Computed values

[PBEsol] Cu5Pd4 [I4/mmm], (110) slab, 17.0 Å film: surface energy σ = 1.83 J/m2
[optB86b-vdW] PdV [P4/nmm], (001) slab, 11.9 Å film (remark: doubtful: it includes the strain energy of another functional's geometry): surface energy σ = 1.90 J/m2
[SCAN] AlAsB2P2 [I-4m2], (100) slab, 3.4 Å film (remark: doubtful: it includes the strain energy of another functional's geometry): surface energy σ = 0.81 J/m2
[r²SCAN] C3Ti2V [I4/mmm], (100) slab, 4.5 Å film: surface energy σ = 3.73 J/m2
[PET-OMat-S (machine-learned potential)] BCaSi [P-6m2], (11-20) slab, 8.8 Å film: surface energy σ = 1.36 J/m2
[HSE06] Al2La2Pd [C2/m], (110) slab, 8.4 Å film (remark: doubtful: it includes the strain energy of another functional's geometry): surface energy σ = 1.06 J/m2
[r2SCAN+SOC] Pt3Ti2 [Cmcm], (001) slab, 6.9 Å film (remark: doubtful: it includes the strain energy of another functional's geometry): surface energy σ = 1.66 J/m2
[PBEsol] ferrous selenate (FeSeO4) [Pmn2_1], (100) slab, 11.9 Å film (remark: not the ground state): surface energy σ = 0.40 J/m2
[PBEsol] BaCa8Sr4 [C2/m], (110) slab, 5.2 Å film: surface energy σ = 0.48 J/m2
[vdW-DF2] Al5AuPtSr [Imm2], (100) slab, 8.2 Å film (remark: doubtful: it includes the strain energy of another functional's geometry): surface energy σ = 0.87 J/m2
[rVV10] uranium monoarsenide (UAs) [Fm-3m], (001) slab, 8.5 Å film (remark: doubtful: it includes the strain energy of another functional's geometry): surface energy σ = 1.07 J/m2
[HSE06] HfN5VZr3 [I4mm], (110) slab, 6.7 Å film (remark: not the ground state; doubtful: it includes the strain energy of another functional's geometry): surface energy σ = 1.68 J/m2
[r²SCAN] AlCoTi [P6_3/mmc], (10-10) slab, 10.8 Å film: surface energy σ = 2.49 J/m2
[PBEsol] C3Hf2Zr [I4/mmm], (100) slab, 9.8 Å film: surface energy σ = 3.76 J/m2
[r2SCAN+SOC] Ba2CuPt [R3m], (11-20) slab, 4.4 Å film (remark: doubtful: it includes the strain energy of another functional's geometry): surface energy σ = 0.55 J/m2
[HSE06] GaN4PZn2 [I-4], (100) slab, 8.9 Å film (remark: doubtful: it includes the strain energy of another functional's geometry): surface energy σ = 2.89 J/m2
[r2SCAN+D3(BJ)] Al3Pd [Pnma], (100) slab, 6.7 Å film: surface energy σ = 1.41 J/m2
[r2SCAN+SOC] CuSn4 [P4/nbm], (101) slab, 8.6 Å film: surface energy σ = 0.37 J/m2
[r²SCAN] AgPd2V [P4/mmm], (110) slab, 3.9 Å film: surface energy σ = 1.61 J/m2
[r²SCAN] AuBa6Pt2 [P-31m], (10-10) slab, 20.5 Å film: surface energy σ = 0.54 J/m2
[PET-MAD-S 1.6 (machine-learned potential)] ThCr2Si2-type As2BaRh2, (101) slab, 7.7 Å film: surface energy σ = 0.88 J/m2
[PBEsol] CoMn2Sn [F-43m], (110) slab, 6.3 Å film (remark: doubtful: the cells may be in different spin or electronic states, so their differences needn't come from the stated change): surface energy σ = 1.89 J/m2
[r²SCAN] AsCrRh [P-62m], (10-10) slab, 16.6 Å film (remark: not the ground state): surface energy σ = 1.47 J/m2
[PBEsol] Co2V2O7 [C2/m], (010) surface, 8.5 Å film: surface energy σ = 0.49 J/m2